First-principles data

At the r2SCAN with HSE06 band edges level, the N self-interstitial (N_i) in Ca(SCN)2 (calcium thiocyanate) (space group C2/c, monoclinic) shows a zero phonon line (electron capture at charge 0) of 2.30 eV, a relaxation energy (electron capture at charge 0) of 0.56 eV, a mean phonon energy (electron capture at charge 0) of 75 meV, a lower bound on the Huang Rhys factor (electron capture at charge 0) of 7.4, a classical barrier to nonradiative capture (electron capture at charge 0) of 1.38 eV and an emission peak if radiative (electron capture at charge 0) of 1.75 eV. According to DD-RSH-CAM, an O vacancy (V_O) in hafnon (hafnium orthosilicate) has a zero phonon line (electron capture at charge +1) of 4.65 eV, a relaxation energy (electron capture at charge +1) of 1.50 eV, a mean phonon energy (electron capture at charge +1) of 71 meV, a lower bound on the Huang Rhys factor (electron capture at charge +1) of 21.1, a classical barrier to nonradiative capture (electron capture at charge +1) of 1.66 eV and an emission peak if radiative (electron capture at charge +1) of 3.15 eV. At the r2SCAN with HSE06 band edges level, a Mg substitutional on La (Mg_La) in GaLa3O6 (space group Cmc21, orthorhombic) (Wyckoff 8b, (x, y, z) = (0.19, 0.39, 0.04)) (remark: further charges may be stable) shows a zero phonon line (electron capture at charge 0) of 4.26 eV, a relaxation energy (electron capture at charge 0) of 1.60 eV, a mean phonon energy (electron capture at charge 0) of 53 meV, a lower bound on the Huang Rhys factor (electron capture at charge 0) of 30.4, a classical barrier to nonradiative capture (electron capture at charge 0) of 1.11 eV and an emission peak if radiative (electron capture at charge 0) of 2.66 eV. At the r2SCAN with HSE06 band edges level, Sm on Sr's site in SrAl4O7 (space group C2/c) (remark: further charges may be stable) shows a zero phonon line (hole capture at charge 0) of 4.99 eV, a relaxation energy (hole capture at charge 0) of 0.92 eV, a mean phonon energy (hole capture at charge 0) of 65 meV, a lower bound on the Huang Rhys factor (hole capture at charge 0) of 14.1, a classical barrier to nonradiative capture (hole capture at charge 0) of 4.46 eV and an emission peak if radiative (hole capture at charge 0) of 4.06 eV.